DFT results

| Formula | Space group | Theory | Unscreened plasma frequency [eV] | Root mean square (RMS) electron velocity on the Fermi surface [×10⁵ m/s] | ρ·λ [×10⁻¹⁶ Ω m²] | ωp,min [eV] | max. plasma freq. [eV] | ρλ product along the best axis [×10⁻¹⁶ Ω m²] |
|---|---|---|---|---|---|---|---|---|
| hexagonal Zr3CoNiRhAl3 | P-6 | r²SCAN | 2.95 | 3.29 | 20.6 | 1.76 | 4.46 | 9.66 |
| rhombohedral Fe3O2(O2)3 | R-3m | r2SCAN+U | 0.54 | 1.89 | 350 | 0.20 | 0.65 | 252 |
| orthorhombic La12Si5Bi | Immm | r²SCAN | 1.43 | 1.94 | 50.3 | 1.32 | 1.59 | 43.3 |
| tetragonal Fe5Pt4Au | P4/mmm | r²SCAN | 6.50 | 5.98 | 8.68 | 5.88 | 6.79 | 7.24 |
| monoclinic NbAl | P21/m | r²SCAN | 4.42 | 4.98 | 13.5 | 3.58 | 5.05 | 11.3 |
| tetragonal La2Rh4AlSi3 | P-4m2 | r²SCAN | 3.78 | 3.76 | 14.2 | 2.32 | 4.32 | 11.0 |
| orthorhombic Sc4SnSiN | Cmcm | r²SCAN | 2.02 | 1.98 | 26.0 | 2.00 | 2.04 | 24.6 |
| Ti6MoBi2 | P-62m | r²SCAN | 1.61 | 1.60 | 33.3 | 1.41 | 1.94 | 24.9 |